{"formula": "La5Ir2AgIn2", "sg": "P4/mbm, no. 127", "xc": "DFT-r2SCAN", "field gradient Vzz (Ir) [×10²¹ V/m²]": -30.7, "field gradient's asymmetry (Ir)": 0.23, "quadrupole coupling size (Ir) [MHz]": 605, "highest NQR line (Ir) [MHz]": 305}
{"formula": "Pt2AuGa4", "sg": "C2/m, no. 12", "xc": "DFT-r2SCAN", "field gradient Vzz (Pt) [×10²¹ V/m²]": -23.6, "field gradient's asymmetry (Pt)": 0.05, "field gradient Vzz (Au) [×10²¹ V/m²]": -35.7, "field gradient's asymmetry (Au)": 0.03, "quadrupole coupling size (Au) [MHz]": 472, "highest NQR line (Au) [MHz]": 236}
{"formula": "NiPtAu2Sn6", "sg": "P21/c, no. 14", "xc": "DFT-r2SCAN", "field gradient Vzz (Pt) [×10²¹ V/m²]": 11.8, "field gradient's asymmetry (Pt)": 0.18}
{"formula": "Ni2PtSi", "sg": "Fmmm, no. 69", "xc": "DFT-r2SCAN", "field gradient Vzz (Pt) [×10²¹ V/m²]": -18.8, "field gradient's asymmetry (Pt)": 0.17, "field gradient Vzz (Si) [×10²¹ V/m²]": 1.34}